formula	symmetry	system	theory	remark	top optical phonon [cm⁻¹]
Cd2 Pb1 Se3	P3m1, No. 156	-	DFT-PBEsol	without LO-TO splitting	191
Ag3PS4	P-43m	+1.5% biaxial strain in the (111) plane	PET-MAD-S 1.6 (machine-learned potential)	without LO-TO splitting	468
Au2 Cs1 F3	Immm, No. 71	same cell size and shape as CsAg2F3	DFT (r2SCAN)	without LO-TO splitting	253
Al1 Li2	Cmcm, No. 63	same cell size and shape as Li2Ga	DFT-PBEsol	without LO-TO splitting	452
Fe3 Zn1	P4/mmm, No. 123	-	MACE-MPA-0 (machine-learned potential)	without LO-TO splitting	223
Cd1 Ni1 Se4 Sn1	I-4, No. 82	-	DFT (r2SCAN)	not the ground state; doubtful: the run may have ended in a false, metastable or unconverged electronic or spin state; without LO-TO splitting	236
germanium ditelluride	Fdd2, No. 43	biaxially strained by -3% in the (001) plane	PET-OMat-S+D3(BJ) (machine-learned potential)	without LO-TO splitting	253
C3 Ta1 Ti1 V1	Imm2, No. 44	-	SevenNet-l3i5 (machine-learned potential)	without LO-TO splitting	685